DFT results

compound & space group & case & theory & remark & density of states within about 0.4 eV of the Fermi energy [states/eV per atom] \\
\hline
trigonal In$_{2}$CO & P3m1 & - & GGA-PBE & - & 0.175 \\
rhombohedral ordered Sn$_{0.25}$Si$_{0.25}$Ge$_{0.5}$ & R3m & (0001) biaxial strain ε = +3% (a {111} plane of the underlying cubic structure) & GGA-PBE & - & 0.096 \\
Ta2WMoSi8 & Cmm2 & Nb substituting for Ta (site 1 of 2), 25% Nb & GGA-PBEsol & - & 0.248 \\
TiTaNb2C4 & P4mm & neutral C vacancy (next to 5 Nb and 1 Ti), 32-atom cell & GGA-PBEsol & - & 0.337 \\
trigonal Sn$_{2}$CdAu & P-3m1 & Au$_{Sn}^{0}$ center, 36 atoms per supercell & GGA-PBEsol & - & 0.368 \\
Si2GeSn & P3m1 & - & GGA-PBEsol & doubtful: the average over energy may be far from the value at the Fermi level itself, and can even change the other way & 0.142 \\
tetragonal Fe$_{2}$CrHf & P4/mmm & - & r²SCAN & - & 1.030 \\
hexagonal MoHfN$_{2}$ & P-6m2 & V$_{Mo}^{0}$ center, 32 atoms per supercell & r²SCAN & - & 0.446 \\